* IrBO3 (R-3c), (11-23) slab: r2SCAN meta-GGA surface energy per unit area 2.03 J m⁻²
* Cs3RbTe3S3 (P1), (2-10) surface: r²SCAN+rVV10 surface energy per unit area 0.30 J m⁻²
* Ba3Au4Ga4 (Immm), (114) slab: r2SCAN meta-GGA surface energy per unit area 0.60 J m⁻²
* Tl4SrTe3 (I4/mcm), (001) slab: r2SCAN meta-GGA (remark: may be polar) surface energy per unit area 0.43 J m⁻²
* RbTaS2 (P6_3/mmc), (0001) slab: r2SCAN meta-GGA (remark: may be polar) surface energy per unit area 1.13 J m⁻²
* Sc3C4 (I4/m), (101) surface: DFT (PBEsol) surface energy per unit area 2.03 J m⁻²
* Cu3Au2 (I4/mmm), (103) slab: r²SCAN+rVV10 surface energy per unit area 1.63 J m⁻²; vs experiment: Cu0.6Au0.4 (alloy): mean surface energy = 0.93 J/m² (1123 K)
* Nb3W (Pmma), (001) slab: r2SCAN meta-GGA surface energy per unit area 2.66 J m⁻²